Calculations on a neutral La interstitial (La_{i}) in CsLa2CuSe4 in Cmcm, no. 63 (32-atom supercell, elemental reference states) with MACE-MPA-0 (machine-learned potential) yield a formation energy E_f of 1.44 eV. Calculations on MgCo6SbAs3 in P-6m2, no. 187 with r2SCAN+rVV10 yield a density of states within about 0.4 eV of the Fermi energy of 0.538 states/eV per atom, a spin polarization P close to the Fermi level of -5.52 % and a maximum site-projected spin moment of 1.232 μ_B. With PET-OMat-S (machine-learned potential), we obtain for Si substituting for As (site 2 of 2) in a sheet of As2O3 (1 in 8) a substitutional energy of -1.26 eV. With DFT (PBEsol), we obtain for Co2NiAg in I4/mmm a density of states within about 0.4 eV of the Fermi energy of 1.284 states/eV per atom, a spin polarization P close to the Fermi level of -74.23 % and a maximum site-projected spin moment of 1.745 μ_B.